DFT results

rutile SnO₂, F_{O}–In_{Sn}, charge +1, spin 1/2, about Cs symmetry, nucleus: Sn with 5 O at 2.00 to 2.06 Å and 1 F at 2.17 Å, 3.91 Å from the atom with the most spin by HSE06 (remark: the isotropic part lacks core polarization) => a_iso(¹¹⁹Sn) 10.9 MHz, A_dip(¹¹⁹Sn) (A∥ = A_iso + 2A_dip) -0.34 MHz